DFT results

PBEsol+D3 run on Ga3Al5PAs7 [R3m], at 4.5 GPa finished: direction-averaged hole mass mh (harmonic mean) = 0.247 m_e